Calculated properties

pyrite platinum dinitride, ε_[001] = +0.5%, uniaxial by mTASK (remark: doubtful) -> hole effective mass (harmonic mean over directions) 0.239 m₀